Calculated properties

ordered W0.5Mo0.5Si2 [P4/nmm]
functional: r2SCAN
phonon-limited basal-plane resistivity at room temperature: 15.66 micro-ohm cm
phonon-limited electrical resistivity ρ_c at room temperature: 10.98 micro-ohm cm
electron-phonon coupling strength λ: 0.087
electron MFP at room temperature: 42.07 nm

CoAuIn3 [P3m1], at 3 GPa
functional: PBEsol
phonon-limited basal-plane resistivity at room temperature: 8.498 micro-ohm cm
phonon-limited electrical resistivity ρ_c at room temperature: 17.41 micro-ohm cm
electron-phonon coupling strength λ: 0.145
electron MFP at room temperature: 19.10 nm

Nb4SiC2Sb [P-6m2]
functional: r2SCAN
phonon-limited basal-plane resistivity at room temperature: 40.67 micro-ohm cm
phonon-limited electrical resistivity ρ_c at room temperature: 39.35 micro-ohm cm
electron-phonon coupling strength λ: 0.664
electron MFP at room temperature: 3.897 nm

Mg3PtGa3Ge2 [P-62m]
functional: r2SCAN
phonon-limited basal-plane resistivity at room temperature: 17.47 micro-ohm cm
phonon-limited electrical resistivity ρ_c at room temperature: 11.13 micro-ohm cm
electron-phonon coupling strength λ: 0.258
electron MFP at room temperature: 16.73 nm

SrRuCuSi2 [I-4m2]
functional: r2SCAN
phonon-limited basal-plane resistivity at room temperature: 36.30 micro-ohm cm
phonon-limited electrical resistivity ρ_c at room temperature: 74.21 micro-ohm cm
electron-phonon coupling strength λ: 0.682
electron MFP at room temperature: 3.183 nm

Ta2TiMoP4 [P3m1]
functional: PBEsol
remark: doubtful
phonon-limited basal-plane resistivity at room temperature: 59.95 micro-ohm cm
phonon-limited electrical resistivity ρ_c at room temperature: 56.15 micro-ohm cm
electron-phonon coupling strength λ: 0.191
electron MFP at room temperature: 6.585 nm

ordered Zr0.5Ti0.5N [R-3m]
functional: PBEsol
phonon-limited basal-plane resistivity at room temperature: 15.86 micro-ohm cm
phonon-limited electrical resistivity ρ_c at room temperature: 14.56 micro-ohm cm
electron-phonon coupling strength λ: 0.695
electron MFP at room temperature: 4.585 nm

LaCoIrGe2 [I-4m2]
functional: r2SCAN
phonon-limited basal-plane resistivity at room temperature: 34.22 micro-ohm cm
phonon-limited electrical resistivity ρ_c at room temperature: 9.797 micro-ohm cm
electron-phonon coupling strength λ: 0.242
electron MFP at room temperature: 10.26 nm